Simulation summary

The reaction Ru(EtCp)2 → C14H17Ru* + H* (by C-H scission, on the surface's metal atoms; Ru(EtCp)2 = bis(ethylcyclopentadienyl)ruthenium) at a full inhibitor layer of 1,3-dimethylimidazol-2-ylidene (bound by IMe → C5H7N2* + ½ H2; 3.4 per nm²) on bare TiN(100) (1.78 nm² cell) was studied in rev-vdW-DF2//r²SCAN+rVV10 (remark: not checked against measurements), where its transition-state energy (relative to the separated reactants) equals 1.40 eV and its shift of the transition-state energy by the inhibitor (inhibited less uninhibited surface, each at its best site) equals 0.91 eV.
Within optB88-vdW//r²SCAN+rVV10, the reaction MoF6 → MoF5* + F* at a full inhibitor layer of butylphosphonic acid (bound by BuPO3H2 + OH* → PC4H10O3* + H2O; 3.4 per nm²), less one molecule per cell, on amorphous SiO$_{2}$ film surface with an areal OH density of 4.1/nm² (supercell area of 1.45 nm²) (remark: not checked against measurements; an unconfirmed saddle; one patch of a glass that a learned potential made; the slab has a lower form) is found to have a transition-state energy (relative to the separated reactants) of 0.41 eV and an activation barrier (from the adsorbed state) of 1.51 eV.
The reaction [C5HF6O2]* + MoO2Cl2 → Cl* + [C5HF6O2]MoO2Cl at a full inhibitor layer of hexafluoroacetylacetone (enol) (bound by Hhfac + NH2* → C5HO2F6* + NH3; 1.7 per nm²) on amorphous Si$_{3}$N$_{4}$, surface groups: 4.3 NH$_{2}$/nm² + 4.3 NH/nm² (supercell area of 1.16 nm²) was studied in HSE06-D3(BJ)//r²SCAN+rVV10 (remark: not checked against measurements; its edge-sharing tetrahedra may be unusually reactive; one patch of a glass that a learned potential made; the slab has a lower form), where its transition-state energy (relative to the separated reactants) equals 1.43 eV, its activation barrier (from the adsorbed state) equals 1.88 eV, its reaction energy (from the separated reactants to the adsorbed products) equals -0.08 eV and its reaction energy (from the separated reactants to the separated products) equals 0.50 eV.
Within HSE06-D3(BJ)//r²SCAN+rVV10, the reaction aniline → NHPh* + H* (by N-H scission) on amorphous Al2O3 with 7.2 F per nm² (1.11 nm² cell) (remark: r2SCAN+rVV10 missed its lab check on barriers; one patch of a glass that a learned potential made; the slab has a lower form) is found to have a transition-state energy (relative to the separated reactants) of -0.21 eV.
Within rev-vdW-DF2//r²SCAN+rVV10, the reaction HfCpCl3 → C5H4Cl3Hf* + H* (by C-H scission; HfCpCl3 = trichloro(cyclopentadienyl)hafnium) at a full inhibitor layer of acetylacetone (enol) (bound by Hacac → C5H7O2* + ½ H2; 2.7 per nm²) on bare W(110) (1.48 nm² cell) (remark: not checked against measurements) is found to have a transition-state energy (relative to the separated reactants) of 2.57 eV, an activation barrier (from the adsorbed state) of 3.04 eV, a shift of the transition-state energy by the inhibitor (inhibited less uninhibited surface, each at its best site) of 5.02 eV and a reaction energy (from the separated reactants to the adsorbed products) of 1.80 eV.
Within rev-vdW-DF2//r²SCAN+rVV10, the reaction CoCp2 → C10H9Co* + H* (by C-H scission; CoCp2 = bis(cyclopentadienyl)cobalt) at a full inhibitor layer of butanethiol (bound by BuSH → C4H9S* + ½ H2; 6.1 per nm²), less one molecule per cell, on bare Cu(111) (1.48 nm² cell) (remark: not checked against measurements) is found to have a transition-state energy (relative to the separated reactants) of 1.81 eV, an activation barrier (from the adsorbed state) of 2.21 eV, a shift of the transition-state energy by the inhibitor (inhibited less uninhibited surface, each at its best site) of 1.81 eV and a reaction energy (from the separated reactants to the adsorbed products) of 1.22 eV.
Within r²SCAN+rVV10, the reaction HfCl4 → HfCl3* + Cl* at a full inhibitor layer of ethanethiol (bound by EtSH + OH* → C2H5S* + H2O; 3.3 per nm²) on amorphous HfO$_{2}$ film surface with an areal OH density of 6.7/nm² (supercell area of 1.19 nm²) (remark: not checked against measurements; one patch of a glass that a learned potential made; the top may be a constrained point on the way into the layer) is found to have a transition-state energy (relative to the separated reactants) of -0.33 eV and a shift of the transition-state energy by the inhibitor (inhibited less uninhibited surface, each at its best site) of 1.95 eV.
Within r²SCAN+rVV10, the reaction [C6H5N]H* + Hf(NEtMe)4 → [C6H5N]Hf(NEtMe)3* + HNEtMe (Hf(NEtMe)4 = tetrakis(ethylmethylamido)hafnium) at a full inhibitor layer of aniline (bound by aniline → C6H6N* + ½ H2; 1.9 per nm²) on bare ruthenium(0001) (supercell area of 1.57 nm²) (remark: not checked against measurements) is found to have a transition-state energy (relative to the separated reactants) of -0.59 eV, an activation barrier (from the adsorbed state) of 0.60 eV, a reaction energy (from the separated reactants to the adsorbed products) of -1.57 eV and a reaction energy (from the separated reactants to the separated products) of -0.94 eV.
Within r²SCAN+rVV10, the reaction [C5H7O2]* + Ru(tmm)(CO)3 → [C5H7O2]Ru(tmm)(CO)2* + CO (Ru(tmm)(CO)3 = tricarbonyl(trimethylenemethane)ruthenium) at a full inhibitor layer of acetylacetone (enol) (bound by Hacac → C5H7O2* + H*; 2.6 per nm²) on bare C54-TiSi2(001) (1.57 nm² cell) (remark: not checked against measurements; a higher saddle may lie on the way; from a constrained structure, not a true saddle; the slab has a lower form) is found to have a transition-state energy (relative to the separated reactants) of 2.17 eV and an activation barrier (from the adsorbed state) of 2.66 eV.
The reaction [C6H5N]H* + Ru(EtCp)2 → [C6H5N]Ru(EtCp)* + EtCpH (Ru(EtCp)2 = bis(ethylcyclopentadienyl)ruthenium) at a full inhibitor layer of aniline (bound by aniline + OH* → C6H6N* + H2O; 3.9 per nm²), less one molecule per cell, on amorphous Ta$_{2}$O$_{5}$ film surface with an areal OH density of 4.7/nm² (supercell area of 1.27 nm²) was studied in optB88-vdW//r²SCAN+rVV10 (remark: not checked against measurements; one patch of a glass that a learned potential made; the slab has a lower form), where its transition-state energy (relative to the separated reactants) equals 1.70 eV, its reaction energy (from the separated reactants to the adsorbed products) equals 0.81 eV and its reaction energy (from the separated reactants to the separated products) equals 1.96 eV.
Within optB88-vdW//r²SCAN+rVV10, the reaction [C5H7O2]* + HfCl4 → Cl* + [C5H7O2]HfCl3* at a full inhibitor layer of acetylacetone (enol) (bound by Hacac + OH* → C5H7O2* + H2O; 2.0 per nm²) on amorphous TiO$_{2}$ film surface with an areal OH density of 4.1/nm² (supercell area of 1.46 nm²) (remark: not checked against measurements; a higher saddle may lie on the way; one patch of a glass that a learned potential made) is found to have a transition-state energy (relative to the separated reactants) of -0.71 eV and an activation barrier (from the adsorbed state) of 1.21 eV.
Within rev-vdW-DF2 on r²SCAN+rVV10 geometries, the reaction Si-N + H2O → Si-OH + H-N of one molecule with one Si-N bond in amorphous Si$_{4}$O$_{5}$N$_{2}$ network (one representative 1.73 Å bond, attacked Si coordinated by 2 O and 2 N, leaving N by 3 Si at 131° and 131° to that bond) (remark: barely checked against measurements; a learned potential made the glass; probably about 0.2 eV too low, to judge by coupled cluster on molecules; the attacked bond doesn't fully break; a higher saddle may lie on the way) is found to have a transition-state energy (relative to the free gas and the empty glass) of 1.43 eV and an activation barrier (from the molecule's lowest state beside the bond) of 2.00 eV.